DFT results

| Formula | System | Method | Remark | Relative energy (on-surface nitrogen taken as zero) [eV] |
|---|---|---|---|---|
| nitrogen interstitial in the subsurface region of NbSi2(10-12) (Si-terminated) | the most weakly bound atom of an adsorbed layer of 4.9 N atoms/nm² (5 per cell), with the others left on the surface, most stable site up to 2.15 Å deep | RPBE on rescaled rev-vdW-DF2 geometries | the same calculation in rev-vdW-DF2 missed its lab check on pure metals | 0.60 |
| N at a subsurface interstitial site of the C54-phase TiSi2(131) surface terminated by both Si and Ti | axes a < b < c, the most weakly bound atom of an adsorbed layer of 5.4 N atoms/nm² (4 per cell), with the others left on the surface, most stable site 2.15 to 4.3 Å deep | r2SCAN+rVV10 on rescaled rev-vdW-DF2 geometries | the same calculation in rev-vdW-DF2 missed its lab check on pure metals | 1.76 |